{"formula": "rhombohedral manganese(II) metasilicate (MnSiO3)", "sg": "R-3", "case": "+1.6% (0001) biaxial strain, out-of-plane dimension fixed", "xc": "rigid-ion Morse (force field)", "remark": "without LO-TO splitting", "highest-frequency Γ mode without LO–TO splitting [1/cm]": 882}
{"formula": "monoclinic Hg1 Pb1 S2", "sg": "Cm", "xc": "DFT-PBEsol", "reciprocal of the direction-averaged inverse hole effective mass [m_e]": 0.446}
{"formula": "Al5Sb3O3", "sg": "Pmm2", "xc": "DFT-PBEsol", "atomic volume [Å3/atom]": 22.5}
{"formula": "orthorhombic Cd1 Mg7 O8", "sg": "Pmmm", "xc": "DFT-PBEsol", "atomic volume [Å3/atom]": 9.9}
{"formula": "Ti2IClBr4", "sg": "Pm", "case": "on the lattice of Zr2IClBr4", "xc": "DFT-r2SCAN", "calculated smallest direct gap [eV]": 0.557}
{"formula": "tetragonal In2 Mg6 Sr1", "sg": "P4/mmm", "xc": "PET-OMat-S (machine-learned potential)", "remark": "without LO-TO splitting", "highest-frequency Γ mode without LO–TO splitting [1/cm]": 231}
{"formula": "trigonal Ge2 S1 Se1 Te2", "sg": "P3m1", "case": "constrained to the Sn2SSeTe2 lattice", "xc": "HISS", "calculated E_g [eV]": 0.00}
{"formula": "tetragonal Co5 Ir1 Ni2 Si4", "sg": "I-42m", "xc": "DFT-PBEsol", "formation energy per atom [eV per atom]": -0.33}